| crystal | case | method | remark | stable charge across the gap of β-Ga2O3 [e] |
|---|---|---|---|---|
| O vacancy with added H and F near the interface of amorphous Al2O3 on β-Ga2O3(-201) | β-Ga2O3, d = 1.1 Å from interface 1 | HSE | one site in one model; shallow levels aren't counted; its depth differs with its charge | 2 |